DFT results

* Ta2C (tantalum carbide) in R-3m, lattice parameters set to Zr2C values: GGA-PBEsol (remark: doubtful) intraband plasma frequency ωp (E ∥ c) 2.685 eV, ρ × λ parallel to the c axis 18.14 10⁻¹⁶ Ω m²
* NbIrNiZn in I-4m2: GGA-PBEsol (remark: doubtful) intraband plasma frequency ωp (E ∥ c) 1.413 eV
* HfPdNi2Ge2 (hafnium palladium nickel germanide) in P4mm, +2% (001) biaxial strain: r²SCAN (remark: doubtful) intraband plasma frequency ωp (E ∥ c) 3.042 eV
* Pt-Al compound PtAl3 in P-3m1: SG4 (remark: doubtful) intraband plasma frequency ωp (E ∥ c) 6.520 eV
* Sr2AuAl in R3m: r²SCAN (remark: doubtful) intraband plasma frequency ωp (E ∥ c) 2.935 eV
* Ti-Mo-Cu compound Ti2MoCu in P4/mmm: r²SCAN (remark: doubtful) intraband plasma frequency ωp (E ∥ c) 4.745 eV
* Pt-Cu compound PtCu in P4/nmm, lattice parameters set to PtAu values: r²SCAN (remark: doubtful) intraband plasma frequency ωp (E ∥ c) 4.356 eV
* Ti4RhCu in P4/mmm: r²SCAN (remark: doubtful) intraband plasma frequency ωp (E ∥ c) 2.222 eV
* SrPt2As2 (strontium platinum arsenide) in I4/mmm: r²SCAN (remark: doubtful) intraband plasma frequency ωp (E ∥ c) 4.075 eV
* Ti-W-In compound Ti3WIn2 in P4/mmm: GGA-PBEsol (remark: doubtful) intraband plasma frequency ωp (E ∥ c) 1.738 eV
* Hf2CS in R-3m: DFT-LDA (remark: doubtful) intraband plasma frequency ωp (E ∥ c) 1.522 eV, ρ × λ parallel to the c axis 82.77 10⁻¹⁶ Ω m²
* NbW2Au3 in P4/mmm: r²SCAN (remark: doubtful) intraband plasma frequency ωp (E ∥ c) 5.003 eV, ρ × λ parallel to the c axis 16.21 10⁻¹⁶ Ω m²